Calculated properties

[PBEsol] Sc4TiMnCu6 (P-3m1): magnetic moment = 0.08 μ_B/atom